Relaxed structures from a DFT study of these cases:
- an O vacancy with added N near the interface of orthorhombic Hf0.5Zr0.5O2(100) on amorphous Al2O3
- an O vacancy near the interface of orthorhombic Hf0.5Zr0.5O2(100) on amorphous Al2O3

They can include metastable forms and reference structures, such as a clean host or a free molecule. Learned potentials proposed many of the starting structures, and made any amorphous part.

A periodic cell (Al54Hf25NO180Zr25, charge +2, net moment 1 μB), relaxed in r2SCAN:
285
Lattice="11.3069 0 0 0.0483 11.343 0 0 0 24.4208" pbc="T T T"
O 6.202 1.585 0.096
O 7.101 3.965 0.079
O 8.615 6.131 0.149
O 3.621 8.189 0.104
O 7.503 8.71 0.104
O 4.487 10.77 0.087
O 1.395 3.408 0.174
O 4.684 4.479 0.211
O 8.932 2.174 0.448
O 10.071 10.094 0.369
O 11.12 6.455 0.511
O 1.8 10.99 0.527
Zr 6.417 11.088 0.927
Zr 4.136 6.388 1.036
Zr 1.904 1.645 1.14
Zr 8.861 4.274 1.138
Zr 11.087 8.331 1.212
Hf 5.536 3.042 1.448
Hf 1.07 5.072 1.409
Hf 3.239 9.736 1.45
Hf 9.86 0.628 1.531
Hf 7.532 7.228 1.486
O 3.78 1.818 1.81
O 8.162 10.95 1.96
O 10.644 4.031 2.058
O 1.533 8.603 2.056
O 5.914 6.181 2.218
O 9.428 7.936 2.409
O 0.396 1.147 2.494
O 2.785 5.649 2.523
O 5.071 10.224 2.475
O 7.299 3.422 2.568
O 6.06 1.219 2.694
O 3.851 8.008 2.724
O 1.621 3.401 2.782
O 8.358 5.685 2.783
O 10.566 10.284 2.841
O 0.358 6.408 3.097
O 7.077 8.549 3.101
O 2.629 10.948 3.121
O 9.374 1.771 3.198
O 4.863 3.943 3.212
Zr 4.335 0.661 3.702
Zr 8.786 9.68 3.682
Zr 11.127 2.908 3.766
Zr 6.572 5.145 3.845
Zr 2.097 7.443 3.768
Hf 7.538 1.865 4.054
Hf 3.055 4.102 4.096
Hf 9.862 6.396 4.053
Hf 5.304 8.679 4.071
Hf 0.787 10.914 4.08
O 3.151 2.034 4.629
O 0.919 8.875 4.637
O 7.692 11.132 4.619
O 9.979 4.361 4.651
O 5.416 6.634 4.688
O 0.13 1.295 5.13
O 2.391 5.842 5.123
O 9.191 8.118 5.085
O 4.665 10.414 5.137
O 6.916 3.554 5.189
O 5.778 1.33 5.354
O 1.281 3.574 5.398
O 8.068 5.858 5.374
O 3.524 8.156 5.374
O 10.338 10.396 5.412
O 8.825 2.05 5.815
O 4.317 4.31 5.84
O 11.103 6.59 5.809
O 6.591 8.872 5.807
O 2.058 11.094 5.851
Zr 1.93 1.809 6.386
Zr 8.726 4.112 6.385
Zr 4.206 6.391 6.382
Zr 10.985 8.655 6.367
Zr 6.49 10.93 6.36
Hf 9.966 0.643 6.693
Hf 5.477 2.902 6.716
Hf 0.945 5.169 6.695
Hf 7.741 7.448 6.689
Hf 3.245 9.721 6.734
O 6.06 6.284 7.245
O 3.772 1.724 7.298
O 10.559 4.022 7.293
O 1.511 8.613 7.299
O 8.305 10.834 7.282
O 0.434 1.128 7.743
O 2.705 5.682 7.707
O 7.237 3.446 7.766
O 9.499 7.977 7.762
O 5.038 10.228 7.841
O 6.144 1.181 8.008
O 1.589 3.41 8.035
O 8.431 5.7 7.998
O 3.888 7.974 7.986
O 10.631 10.218 8.014
O 9.379 1.813 8.461
O 4.88 4.013 8.486
O 0.345 6.31 8.464
O 7.14 8.533 8.457
O 2.675 10.808 8.547
Zr 4.384 0.628 9.023
Zr 11.068 2.923 9.018
Zr 6.594 5.207 8.996
Zr 2.094 7.406 8.971
Zr 8.827 9.739 9.027
Hf 3.07 4.046 9.324
Hf 9.848 6.437 9.335
Hf 0.781 10.853 9.268
Hf 7.573 1.942 9.366
Hf 5.35 8.635 9.384
O 5.354 6.596 9.841
O 3.164 2 9.902
O 0.898 8.819 9.946
O 7.748 11.236 9.916
O 10.035 4.429 10.008
O 2.413 5.755 10.228
O 0.132 1.237 10.299
O 7.005 3.662 10.361
O 9.248 8.165 10.435
O 8.023 5.974 10.567
O 3.479 8.091 10.627
O 4.681 10.4 10.636
O 10.324 10.456 10.635
O 5.746 1.423 10.668
O 1.266 3.525 10.703
O 6.71 8.938 10.996
O 8.866 2.109 11.137
O 4.312 4.242 11.228
O 11.045 6.664 11.246
O 1.953 10.937 11.225
Zr 1.865 1.638 11.473
Zr 4.076 6.284 11.588
Zr 11.001 8.761 11.624
Zr 6.612 10.977 11.637
Zr 8.595 4.246 11.665
Hf 0.765 5.087 11.895
Hf 7.79 7.479 11.936
Hf 10.038 0.76 12.042
Hf 3.217 9.588 11.979
Hf 5.325 2.762 12.238
O 5.903 6.682 12.412
O 8.502 10.847 12.638
O 3.398 1.947 12.726
O 10.417 4.15 12.679
O 2.313 6.022 12.692
O 1.447 8.622 12.811
O 0.425 1.662 12.914
O 7.115 3.408 12.995
O 6.032 0.928 13.182
O 8.297 5.829 13.156
O 9.425 8.218 13.22
O 10.971 10.367 13.284
O 3.841 7.778 13.364
N 5.909 9.768 13.484
O 6.731 8.682 13.6
O 1.368 3.92 13.836
O 9.482 1.947 13.861
Al 10.99 2.991 13.949
O 3.074 10.36 13.864
Al 5.463 7.416 14.044
Al 9.305 9.921 14.02
Al 2.847 2.878 14.136
O 4.407 3.714 14.126
Al 2.123 7.165 14.07
Al 1.294 9.912 14.247
Al 7.966 2.659 14.337
O 0.289 6.416 14.491
Al 6.502 0.177 14.75
Al 7.722 5.59 14.807
Al 10.111 7.369 14.761
O 5.943 5.873 14.857
Al 4.318 9.828 15.108
O 8.034 10.506 15.184
Al 4.438 5.005 15.276
O 2.791 5.79 15.28
O 1.741 8.429 15.302
O 7.082 1.679 15.423
O 8.206 4.033 15.426
Al 0.992 4.978 15.403
O 10.255 9.028 15.443
O 2.264 2.175 15.536
O 10.868 3.841 15.6
O 5.185 8.275 15.587
O 8.834 6.636 15.724
O 0.884 10.978 15.65
O 5.218 11.2 15.83
Al 1.672 0.958 16.539
O 3.301 9.943 16.57
Al 9.452 3.872 16.717
Al 11.153 9.963 16.66
Al 8.294 10.224 16.928
O 4.402 4.791 17.015
Al 2.318 8.611 16.996
Al 7.376 1.896 17.125
Al 6.106 8.067 17.102
O 1.21 5.236 17.224
O 9.123 2.226 17.314
O 7.85 8.576 17.325
O 6.656 6.377 17.454
O 9.88 10.818 17.462
Al 4.404 11.02 17.508
Al 2.942 5.622 17.601
O 7.341 0.206 17.697
Al 8.576 6.85 17.694
O 2.851 0.697 17.835
O 0.468 1.335 17.788
O 6.499 3.176 17.759
O 3.181 7.34 17.801
Al 5.949 4.777 17.919
O 0.843 9.162 17.86
O 9.087 5.053 17.972
O 5.369 9.402 17.961
O 10.361 7.178 18.225
Al 10.108 1.094 18.33
Al 0.217 5.859 18.579
O 5.122 0.336 18.987
Al 1.68 1.094 19.178
Al 0.084 8.328 19.316
Al 6.937 0.102 19.419
O 3.15 5.341 19.381
O 1.25 6.984 19.475
O 5.889 4.876 19.675
O 8.021 6.78 19.698
Al 5.049 9.194 19.651
O 10.247 2.157 19.799
O 1.721 2.848 19.754
O 10.895 4.763 19.802
Al 3.092 7.235 19.816
O 8.887 0.206 19.891
O 5.046 7.452 19.872
O 3.269 9.184 19.873
Al 9.086 5.129 19.979
O 0.561 11.186 19.983
O 9.855 8.896 20.137
O 6.878 1.613 20.343
O 8.142 3.709 20.317
Al 3.098 3.862 20.294
Al 6.345 6.406 20.331
O 6.47 10.034 20.347
Al 4.474 1.066 20.439
O 4.492 2.816 20.366
Al 0.135 3.228 20.429
O 2.799 0.529 20.49
Al 6.312 3.348 20.533
Al 8.65 1.998 20.626
Al 2.083 10.237 20.748
Al 10.291 10.581 20.657
O 0.85 8.934 20.972
Al 8.926 7.699 21.145
O 9.328 5.997 21.578
O 3.057 7.174 21.809
O 5.024 0.296 21.96
O 2.55 4.297 21.965
O 7.754 8.703 22.034
O 0.249 2.78 22.136
O 6.437 6.232 22.072
Al 6.344 10.309 22.098
O 6.279 3.488 22.32
O 8.776 2.051 22.389
O 0.477 6.357 22.439
Al 0.286 8.115 22.413
O 2.789 10.111 22.424
O 10.299 10.58 22.403
O 5.306 8.9 22.524
Al 2.136 5.906 22.645
Al 3.604 8.568 22.799
Al 1.819 2.989 22.936
O 9.88 7.997 22.907
Al 3.661 0.15 23.1
Al 6.59 7.774 23.092
Al 10.066 6.009 23.295
O 2.746 1.602 23.4
Al 7.361 2.466 23.448
Al 10.208 2.479 23.404
Al 6.06 4.965 23.407
Al 8.851 9.591 23.401
O 7.453 10.89 23.372
O 10.034 4.23 23.776
O 0.821 8.95 23.831
Al 0.25 10.691 23.815
O 11.142 1.112 24.239
O 5.915 6.686 24.32
O 2.408 5.845 24.377

A periodic cell (Al54Hf25NO180Zr25, charge +1), relaxed in r2SCAN:
285
Lattice="11.3069 0 0 0.0483 11.343 0 0 0 24.4208" pbc="T T T"
O 6.204 1.588 0.098
O 7.105 3.966 0.079
O 3.624 8.188 0.106
O 7.513 8.699 0.102
O 4.486 10.772 0.089
O 1.396 3.407 0.172
O 4.687 4.479 0.214
O 8.62 6.126 0.154
O 10.075 10.089 0.373
O 8.934 2.174 0.452
O 11.126 6.45 0.513
O 1.801 10.989 0.526
Zr 6.417 11.093 0.933
Zr 4.141 6.389 1.041
Zr 1.908 1.645 1.142
Zr 8.864 4.272 1.145
Zr 11.092 8.325 1.214
Hf 1.076 5.071 1.413
Hf 9.864 0.626 1.536
Hf 5.54 3.045 1.454
Hf 7.539 7.227 1.49
Hf 3.243 9.738 1.453
O 3.784 1.823 1.806
O 8.164 10.95 1.958
O 10.649 4.031 2.058
O 1.537 8.604 2.057
O 5.921 6.18 2.218
O 9.434 7.936 2.412
O 0.401 1.149 2.495
O 2.791 5.65 2.525
O 5.076 10.226 2.473
O 7.304 3.425 2.571
O 6.064 1.223 2.698
O 3.855 8.011 2.725
O 1.625 3.405 2.785
O 8.363 5.686 2.788
O 10.564 10.291 2.85
O 0.363 6.41 3.096
O 7.081 8.552 3.098
O 2.633 10.952 3.118
O 9.379 1.775 3.199
O 4.868 3.946 3.214
Zr 4.339 0.665 3.711
Zr 8.789 9.68 3.691
Zr 11.133 2.91 3.775
Zr 2.101 7.447 3.776
Zr 6.577 5.15 3.855
Hf 7.545 1.87 4.064
Hf 3.061 4.106 4.105
Hf 9.869 6.397 4.063
Hf 5.311 8.682 4.076
Hf 0.792 10.918 4.088
O 3.155 2.04 4.625
O 0.924 8.879 4.638
O 7.701 11.138 4.616
O 9.986 4.362 4.654
O 5.42 6.638 4.687
O 0.134 1.301 5.132
O 2.396 5.848 5.127
O 9.197 8.123 5.088
O 4.672 10.418 5.13
O 6.923 3.56 5.194
O 5.786 1.335 5.356
O 1.289 3.579 5.404
O 8.078 5.861 5.378
O 3.531 8.159 5.373
O 10.351 10.399 5.425
O 8.831 2.053 5.82
O 4.326 4.316 5.838
O 11.109 6.594 5.811
O 6.602 8.877 5.799
O 2.066 11.102 5.843
Zr 1.934 1.815 6.4
Zr 8.732 4.117 6.402
Zr 4.21 6.397 6.392
Zr 10.99 8.659 6.385
Zr 6.5 10.935 6.369
Hf 9.972 0.647 6.712
Hf 5.485 2.908 6.728
Hf 0.948 5.174 6.713
Hf 7.749 7.455 6.699
Hf 3.249 9.729 6.735
O 6.066 6.289 7.242
O 3.78 1.734 7.29
O 10.565 4.022 7.3
O 1.515 8.623 7.298
O 8.313 10.838 7.284
O 0.444 1.133 7.745
O 2.712 5.689 7.712
O 7.246 3.453 7.776
O 9.507 7.984 7.767
O 5.043 10.234 7.823
O 6.156 1.184 8.004
O 1.591 3.417 8.043
O 8.436 5.711 8.003
O 3.885 7.984 7.982
O 10.634 10.231 8.033
O 7.146 8.545 8.446
O 9.387 1.816 8.467
O 4.884 4.015 8.484
O 0.347 6.324 8.462
O 2.681 10.816 8.531
Zr 4.397 0.632 9.029
Zr 11.078 2.919 9.039
Zr 6.599 5.218 9.011
Zr 2.1 7.418 8.986
Zr 8.829 9.748 9.056
Hf 3.076 4.049 9.343
Hf 0.803 10.838 9.289
Hf 7.579 1.941 9.387
Hf 9.851 6.453 9.354
Hf 5.354 8.646 9.38
O 5.337 6.599 9.819
O 3.166 1.998 9.897
O 0.888 8.815 9.934
O 7.759 11.242 9.93
O 10.043 4.441 10.007
O 2.396 5.766 10.231
O 0.156 1.223 10.303
O 7 3.669 10.375
O 9.255 8.176 10.449
O 8.019 5.991 10.57
O 3.488 8.118 10.644
O 4.706 10.415 10.584
O 5.752 1.433 10.65
O 1.274 3.515 10.711
O 10.343 10.455 10.661
O 6.71 8.94 10.968
O 8.887 2.126 11.133
O 4.296 4.255 11.202
O 11.061 6.667 11.247
O 2.035 10.914 11.241
Zr 1.888 1.601 11.488
Zr 4.073 6.294 11.591
Zr 11.032 8.763 11.649
Zr 8.601 4.274 11.672
Zr 6.586 10.974 11.677
Hf 0.779 5.087 11.894
Hf 7.772 7.523 11.969
Hf 10.038 0.762 12.055
Hf 3.377 9.598 12.066
Hf 5.346 2.786 12.222
O 5.893 6.67 12.383
O 3.41 1.98 12.724
O 10.426 4.162 12.677
O 2.319 6.019 12.705
O 8.5 10.869 12.651
O 1.48 8.634 12.82
O 0.432 1.665 12.917
O 7.127 3.438 12.992
O 6.013 1.008 13.152
O 8.309 5.844 13.156
O 9.459 8.215 13.219
O 10.967 10.366 13.3
O 3.844 7.782 13.37
N 5.817 9.886 13.485
O 6.794 8.706 13.583
O 9.485 1.962 13.853
Al 10.992 2.999 13.945
O 1.369 3.925 13.85
O 3.043 10.405 13.909
Al 5.514 7.502 14.002
Al 9.283 9.906 14.025
Al 2.865 2.902 14.141
O 4.41 3.766 14.107
Al 2.125 7.185 14.067
Al 1.294 9.923 14.247
Al 7.949 2.639 14.324
O 0.292 6.419 14.49
Al 6.479 0.085 14.67
Al 7.719 5.593 14.796
O 5.957 5.927 14.836
Al 10.116 7.366 14.763
Al 4.346 9.863 15.098
O 8.059 10.502 15.202
Al 4.454 5.063 15.252
O 2.789 5.81 15.299
O 1.73 8.434 15.312
O 7.088 1.613 15.38
O 8.178 4.023 15.419
Al 0.988 4.986 15.402
O 2.289 2.174 15.534
O 10.253 9.015 15.459
O 10.856 3.851 15.598
O 5.197 8.298 15.58
O 8.849 6.614 15.729
O 0.877 10.981 15.663
O 5.226 11.233 15.854
Al 1.685 0.957 16.533
O 3.314 9.944 16.572
Al 9.43 3.87 16.703
Al 11.157 9.952 16.663
Al 8.305 10.22 16.929
O 4.423 4.807 16.991
Al 2.328 8.618 16.991
Al 7.362 1.863 17.078
Al 6.122 8.071 17.081
O 1.213 5.229 17.225
O 9.115 2.218 17.289
O 7.866 8.569 17.33
O 6.664 6.376 17.451
O 9.893 10.811 17.483
Al 4.417 11.025 17.5
Al 2.952 5.624 17.57
O 7.356 0.197 17.712
O 6.502 3.155 17.729
Al 8.579 6.841 17.683
O 2.855 0.696 17.839
O 0.479 1.347 17.784
O 3.174 7.342 17.808
Al 5.965 4.763 17.898
O 0.849 9.154 17.868
O 9.072 5.04 17.975
O 5.384 9.393 17.962
O 10.365 7.159 18.235
Al 10.115 1.105 18.298
Al 0.229 5.847 18.584
O 5.124 0.328 18.991
Al 1.685 1.087 19.175
Al 0.089 8.317 19.317
Al 6.94 0.095 19.425
O 3.153 5.33 19.361
O 1.251 6.972 19.49
Al 5.051 9.185 19.644
O 5.9 4.863 19.658
O 8.021 6.772 19.703
O 10.238 2.141 19.788
O 1.718 2.839 19.759
O 10.893 4.747 19.798
Al 3.095 7.227 19.804
O 8.867 0.19 19.929
O 5.043 7.443 19.877
O 3.272 9.177 19.877
Al 9.084 5.12 19.971
O 0.565 11.183 19.988
O 9.862 8.886 20.14
O 8.144 3.699 20.322
Al 3.095 3.859 20.285
Al 6.345 6.395 20.322
Al 4.479 1.062 20.439
O 6.867 1.608 20.352
O 4.49 2.814 20.367
Al 0.127 3.211 20.422
O 6.464 10.027 20.355
O 2.803 0.525 20.493
Al 6.312 3.343 20.534
Al 8.644 1.981 20.626
Al 2.087 10.231 20.747
Al 10.29 10.576 20.656
O 0.855 8.928 20.974
Al 8.927 7.689 21.139
O 9.334 5.989 21.576
O 3.062 7.167 21.812
O 5.024 0.295 21.966
O 2.548 4.294 21.961
O 7.76 8.695 22.034
O 0.243 2.771 22.132
O 6.435 6.225 22.067
Al 6.342 10.308 22.102
O 6.276 3.487 22.322
O 8.773 2.047 22.392
O 0.48 6.353 22.443
Al 0.288 8.111 22.414
O 2.792 10.105 22.426
O 10.305 10.57 22.405
O 5.311 8.896 22.534
Al 2.14 5.902 22.647
Al 3.608 8.562 22.799
Al 1.814 2.985 22.931
O 9.883 7.989 22.912
Al 3.658 0.147 23.1
Al 6.595 7.767 23.089
Al 10.069 6.004 23.295
O 2.743 1.599 23.397
Al 7.36 2.468 23.449
Al 10.205 2.475 23.406
Al 6.06 4.964 23.407
Al 8.853 9.583 23.402
O 7.453 10.882 23.376
O 10.035 4.226 23.777
O 0.824 8.945 23.833
Al 0.251 10.687 23.818
O 11.141 1.109 24.24
O 5.919 6.682 24.318
O 2.413 5.842 24.379

A periodic cell (Al54Hf25NO180Zr25, charge -1), relaxed in r2SCAN:
285
Lattice="11.3069 0 0 0.0483 11.343 0 0 0 24.4208" pbc="T T T"
O 7.108 3.963 0.037
O 6.203 1.593 0.081
O 1.377 3.411 0.141
O 3.616 8.182 0.112
O 7.51 8.7 0.123
O 4.478 10.78 0.096
O 4.688 4.48 0.212
O 8.619 6.123 0.158
O 10.078 10.081 0.378
O 8.969 2.179 0.477
O 11.128 6.446 0.508
O 1.807 10.991 0.517
Zr 6.422 11.096 0.933
Zr 4.139 6.389 1.047
Zr 1.906 1.657 1.125
Zr 8.861 4.26 1.14
Zr 11.095 8.315 1.221
Hf 5.541 3.045 1.45
Hf 1.075 5.069 1.406
Hf 9.869 0.625 1.537
Hf 7.542 7.22 1.504
Hf 3.248 9.737 1.459
O 3.783 1.831 1.786
O 8.164 10.956 1.954
O 10.649 4.038 2.054
O 1.542 8.604 2.057
O 5.919 6.176 2.228
O 9.437 7.929 2.413
O 0.408 1.15 2.484
O 2.791 5.649 2.521
O 5.088 10.218 2.465
O 7.304 3.42 2.556
O 6.06 1.226 2.693
O 3.859 8.008 2.728
O 1.629 3.407 2.772
O 8.363 5.678 2.794
O 10.568 10.287 2.847
O 0.366 6.412 3.089
O 7.09 8.546 3.106
O 2.64 10.953 3.107
O 9.384 1.771 3.204
O 4.869 3.945 3.209
Zr 4.344 0.659 3.715
Zr 8.799 9.677 3.707
Zr 11.139 2.91 3.777
Zr 2.104 7.445 3.786
Zr 6.582 5.144 3.869
Hf 7.551 1.861 4.072
Hf 3.066 4.103 4.111
Hf 9.873 6.389 4.074
Hf 5.321 8.672 4.084
Hf 0.797 10.917 4.085
O 3.161 2.039 4.606
O 9.988 4.353 4.649
O 0.929 8.879 4.631
O 7.699 11.133 4.608
O 5.437 6.632 4.698
O 0.134 1.297 5.119
O 2.403 5.843 5.13
O 9.202 8.116 5.087
O 4.677 10.412 5.111
O 6.927 3.551 5.191
O 5.792 1.329 5.365
O 1.299 3.573 5.402
O 8.085 5.855 5.388
O 3.546 8.147 5.368
O 10.348 10.394 5.41
O 8.83 2.044 5.82
O 4.335 4.31 5.839
O 11.119 6.585 5.801
O 6.608 8.871 5.805
O 2.076 11.103 5.813
Zr 1.945 1.809 6.404
Zr 8.735 4.105 6.423
Zr 4.216 6.391 6.415
Zr 10.991 8.659 6.397
Zr 6.495 10.933 6.392
Hf 9.978 0.638 6.715
Hf 0.955 5.17 6.733
Hf 7.741 7.447 6.725
Hf 3.256 9.726 6.729
Hf 5.488 2.899 6.755
O 3.779 1.74 7.273
O 10.57 4.012 7.297
O 6.067 6.272 7.262
O 1.532 8.6 7.269
O 8.31 10.849 7.282
O 0.448 1.14 7.726
O 2.726 5.685 7.726
O 7.255 3.435 7.786
O 9.509 7.972 7.754
O 5.042 10.23 7.786
O 6.134 1.184 8.038
O 8.428 5.693 8.006
O 3.897 7.985 7.988
O 10.648 10.23 8
O 1.6 3.422 8.051
O 0.357 6.324 8.441
O 9.39 1.79 8.475
O 4.884 3.997 8.5
O 7.152 8.543 8.468
O 2.675 10.831 8.46
Zr 6.607 5.179 9.048
Zr 2.11 7.444 9.002
Zr 4.376 0.61 9.059
Zr 11.105 2.882 9.062
Zr 8.841 9.772 9.077
Hf 9.854 6.439 9.341
Hf 0.825 10.851 9.297
Hf 7.601 1.872 9.434
Hf 3.078 4.038 9.377
Hf 5.367 8.639 9.411
O 5.363 6.584 9.84
O 3.167 1.998 9.902
O 0.879 8.829 9.885
O 7.693 11.203 9.945
O 10.099 4.409 10.011
O 0.191 1.224 10.297
O 2.389 5.783 10.254
O 6.98 3.601 10.406
O 9.227 8.153 10.408
O 4.729 10.381 10.484
O 8.059 5.886 10.574
O 3.5 8.138 10.649
O 10.282 10.48 10.593
O 5.706 1.39 10.735
O 1.324 3.496 10.726
O 11.069 6.652 11.137
O 6.662 8.916 11.079
O 2.098 10.929 11.104
O 8.892 2.071 11.151
O 4.331 4.302 11.211
Zr 1.875 1.543 11.549
Zr 4.082 6.361 11.627
Zr 11 8.778 11.627
Zr 8.682 4.197 11.706
Hf 0.807 5.14 11.788
Zr 6.459 10.945 11.788
Hf 7.801 7.442 11.973
Hf 9.964 0.631 12.194
Hf 5.395 2.862 12.157
Hf 3.471 9.643 12.177
O 5.897 6.732 12.397
O 3.495 1.981 12.681
O 10.597 4.138 12.687
O 8.414 10.663 12.701
O 2.354 5.834 12.796
O 1.369 8.439 12.815
O 0.378 1.626 12.943
O 7.081 3.646 12.982
O 8.462 5.767 13.141
O 9.603 8.081 13.102
O 10.997 10.34 13.087
O 6.553 1.248 13.224
O 3.832 7.791 13.332
N 5.08 10.473 13.347
O 2.52 10.557 13.703
O 9.384 2 13.827
O 7.277 8.297 13.8
Al 10.962 2.953 14.002
Al 2.106 7.15 14.056
Al 5.589 7.659 14.051
Al 8.648 9.466 14.07
Al 7.723 2.521 14.231
Al 1.019 9.805 14.167
Al 2.997 2.644 14.267
O 4.438 3.648 14.254
O 1.477 3.568 14.351
O 0.301 6.314 14.488
Al 6.361 0.173 14.729
Al 7.662 5.547 14.706
Al 10.083 7.214 14.669
O 5.929 5.922 14.773
Al 3.815 10.941 14.837
Al 4.46 5.082 15.234
O 2.809 1.241 15.258
O 1.634 8.409 15.279
O 7.795 10.473 15.28
O 8.016 3.968 15.388
O 2.793 5.843 15.375
O 10.037 8.914 15.378
O 7.027 1.632 15.535
Al 0.951 4.925 15.46
O 10.727 3.892 15.611
O 5.182 8.284 15.6
O 0.634 10.877 15.611
O 8.836 6.502 15.721
O 5.092 0.075 15.939
O 3.062 10.238 16.441
Al 1.799 0.52 16.535
Al 9.279 3.931 16.638
Al 10.957 9.833 16.597
Al 2.304 8.708 16.878
O 4.42 4.824 16.99
Al 6.056 8.088 17.043
Al 8.166 10.258 16.986
Al 7.319 1.907 17.189
O 1.196 5.208 17.248
O 9.082 2.264 17.277
O 7.812 8.583 17.37
Al 2.94 5.713 17.461
O 6.623 6.401 17.477
O 9.8 10.821 17.472
Al 4.412 11.029 17.529
Al 8.519 6.835 17.639
O 0.564 1.279 17.657
O 7.302 0.236 17.828
O 3.099 7.439 17.773
O 0.768 9.152 17.799
O 2.907 0.746 17.946
O 6.457 3.156 17.936
Al 5.937 4.796 17.921
O 5.248 9.41 17.915
O 8.947 5.039 17.985
Al 10.188 1.162 18.109
O 10.321 7.135 18.227
Al 0.21 5.843 18.588
O 5.075 0.206 19.111
Al 1.673 1.115 19.174
O 3.125 5.381 19.299
Al 0.056 8.327 19.285
Al 6.93 0.067 19.538
O 1.207 6.984 19.495
Al 4.986 9.268 19.622
O 10.211 2.05 19.708
O 1.661 2.87 19.715
O 5.856 4.921 19.687
O 7.975 6.793 19.73
O 10.83 4.721 19.762
Al 3.055 7.267 19.757
Al 9.022 5.126 19.945
O 4.987 7.509 19.864
O 3.208 9.223 19.861
O 0.539 11.188 19.962
O 8.746 0.124 20.138
O 9.841 8.883 20.133
Al 3.054 3.901 20.22
O 4.439 2.83 20.317
O 8.138 3.67 20.315
Al 6.289 6.461 20.323
O 6.808 1.614 20.39
Al 0.056 3.18 20.379
O 6.449 9.954 20.383
Al 4.43 1.08 20.473
Al 6.283 3.356 20.458
O 2.739 0.578 20.57
Al 8.612 1.938 20.623
Al 10.262 10.576 20.663
Al 2.042 10.259 20.758
O 0.824 8.944 20.971
Al 8.901 7.684 21.128
O 9.317 5.984 21.567
O 3.038 7.178 21.806
O 2.513 4.296 21.922
O 5.005 0.288 21.982
O 0.202 2.751 22.095
O 6.395 6.256 22.069
O 7.759 8.687 22.063
Al 6.326 10.29 22.119
O 6.225 3.513 22.274
O 8.745 2.061 22.397
O 0.468 6.352 22.436
Al 0.276 8.113 22.408
O 2.775 10.099 22.43
O 10.323 10.553 22.416
Al 2.128 5.902 22.633
O 5.297 8.895 22.577
Al 3.59 8.556 22.804
Al 1.781 2.98 22.892
O 9.879 7.979 22.92
Al 3.633 0.143 23.11
Al 6.588 7.771 23.112
Al 10.058 6.003 23.284
O 2.728 1.609 23.388
Al 7.291 2.49 23.379
Al 10.182 2.47 23.411
Al 6.042 4.974 23.389
Al 8.854 9.574 23.409
O 7.445 10.873 23.384
O 10.032 4.226 23.767
O 0.824 8.931 23.836
Al 0.255 10.676 23.822
O 11.143 1.102 24.226
O 5.922 6.678 24.334
O 2.417 5.836 24.366
